Simulation summary

With r2SCAN+rVV10, we obtain for a C atom (in C2H4O; bonded to H, O and C, and to O of the surface) of reacted MeCHO (inserted into a surface Si-O bond) on SiO₂ (amorphous, 4.1 surface F per nm²) (coverage 0.69 per nm²) (remark: one small patch, and a learned potential made the glass; the surface is metastable, as it has a lower form; other products may be lower) a d_C-H of 1.10 Å, a d_C-O of 1.41 Å, a r(C-C) of 1.51 Å, a C(adsorbate)-O(surface) bond distance of 1.41 Å and a height along the surface normal, measured from the adsorbate-free slab's topmost heavy atom of -0.9 Å. Calculations on a C atom (bonded to 3 H and C; one of 2 alike) of intact adsorbed iPrOH on clean m-HfO₂(-111) (coverage 0.76 per nm²) with r2SCAN+rVV10 yield a d_C-H of 1.09 Å, a r(C-C) of 1.51 Å and a height along the surface normal, measured from the adsorbate-free slab's topmost heavy atom of 3.0 Å. Calculations on a C atom (in C2H6Al; bonded to 3 H and Al) of the adsorbed product of the step AlMe3 → AlMe2* + Me* on bare Ru(0001) (coverage 0.99 per nm²) with r2SCAN+rVV10 (remark: the product may have lower forms) yield a d_C-H of 1.09 Å, a d_C-Al of 1.95 Å and a height along the surface normal, measured from the adsorbate-free slab's topmost heavy atom of 3.8 Å. With r2SCAN+rVV10, we obtain for a C atom (in C3H9Si; bonded to 3 H and Si; one of 3 alike) of reacted SiMe3(OH) (split into C3H9Si (on Si) and OH (on Si)) on bare Si(100) in the p(2×2) buckled-dimer reconstruction (coverage 0.85 per nm²) (remark: other products may be lower) a d_C-H of 1.09 Å, a d_C-Si of 1.87 Å and a height along the surface normal, measured from the adsorbate-free slab's topmost heavy atom of 2.8 Å. With r2SCAN+rVV10, we obtain for a C atom (in C2H6Ga; bonded to 3 H and Ga) of the adsorbed product of the step GaMe3 → GaMe2* + Me* on bare Mo(110) (coverage 0.89 per nm²) (remark: the product may have lower forms) a d_C-H of 1.09 Å, a d_C-Ga of 1.97 Å and a height along the surface normal, measured from the adsorbate-free slab's topmost heavy atom of 3.7 Å. With r2SCAN+rVV10, we obtain for a C atom (bonded to 3 H and Al; one of 2 alike) of intact adsorbed AlHMe2 on hydroxylated α-Al₂O₃(0001) surface with 15.3 bridging OH groups per nm² (coverage 0.73 per nm²) a d_C-H of 1.10 Å, a d_C-Al of 1.98 Å and a height along the surface normal, measured from the adsorbate-free slab's topmost heavy atom of 2.8 Å. With r2SCAN+rVV10, we obtain for a C atom (bonded to 3 H and C; one of 4 alike) of intact adsorbed Hf(NEtMe)4 on pristine CoSi₂(111) terminated by a complete Si–Co–Si triple layer (coverage 0.91 per nm²) a d_C-H of 1.09 Å, a r(C-C) of 1.52 Å and a height along the surface normal, measured from the adsorbate-free slab's topmost heavy atom of 4.0 Å.